ZnBeTe2 (P-4m2) was studied in DD-r²SCANH with spin-orbit coupling, where its excess of the least direct gap over the band gap by DD-r2SCANH equals 0.34 eV.
Within DD-r²SCANH with spin-orbit coupling, In3Al7Sb10 (#21) is found to have an excess of the least direct gap over the band gap by DD-r2SCANH of 0.06 eV.
chalcopyrite-type CuPN2 was studied in DD-r²SCANH with spin-orbit coupling, where its excess of the least direct gap over the band gap by DD-r2SCANH equals 0.29 eV.
Within DD-r²SCANH with spin-orbit coupling, BaPbScTaO6 (#160) is found to have an excess of the least direct gap over the band gap by DD-r2SCANH of 0.25 eV.
Within DD-r²SCANH with spin-orbit coupling, KGaO2 (Pbca) is found to have an excess of the least direct gap over the band gap by DD-r2SCANH of 0.00 eV.
Within DD-r²SCANH with spin-orbit coupling, TiGeO4 (#31) is found to have an excess of the least direct gap over the band gap by DD-r2SCANH of 0.00 eV.
Ba12Zn11PdZr2S28 (#42) was studied in DD-r²SCANH with spin-orbit coupling, where its excess of the least direct gap over the band gap by DD-r2SCANH equals 0.03 eV.
Within DD-r²SCANH with spin-orbit coupling, Mg2HfTiO6 (R3) is found to have an excess of the least direct gap over the band gap by DD-r2SCANH of 0.03 eV.
Lu8Si4O19(O2) (#1) was studied in DD-r²SCANH with spin-orbit coupling, where its excess of the least direct gap over the band gap by DD-r2SCANH equals 0.11 eV.
Within DD-r²SCANH with spin-orbit coupling, Se3O4 (#152) is found to have an excess of the least direct gap over the band gap by DD-r2SCANH of 0.08 eV.
Na2Lu4Si9ON16 (#8) was studied in DD-r²SCANH with spin-orbit coupling, where its excess of the least direct gap over the band gap by DD-r2SCANH equals 0.69 eV.
Within DD-r²SCANH with spin-orbit coupling, LuBiO4 (#125) is found to have an excess of the least direct gap over the band gap by DD-r2SCANH of 0.07 eV.
Within DD-r²SCANH, rhombohedral aluminum carbide (#166) is found to have an excess of the least direct gap over the band gap by DD-r2SCANH of 0.73 eV.
calcium tetraborate (#62) was studied in DD-r²SCANH, where its excess of the least direct gap over the band gap by DD-r2SCANH equals 0.28 eV.
LiBaMgSiN3 (#12) was studied in DD-r²SCANH with spin-orbit coupling, where its excess of the least direct gap over the band gap by DD-r2SCANH equals 0.14 eV.
Within DD-r²SCANH, CaSc4Al6O16 (#12) is found to have an excess of the least direct gap over the band gap by DD-r2SCANH of 0.05 eV.